Simulation summary

formula; symmetry; functional; result
NbZn16; Cmcm; DFT (r2SCAN); "shear modulus 38.9 GPa; Young's modulus 104 GPa; Poisson ratio 0.33; density 7.68 g/cm³; hydrostatic bulk modulus 101 GPa; universal anisotropy index 1.0"
Au2Cu; C2/m; DFT (r2SCAN); energy of formation -0.03 eV/atom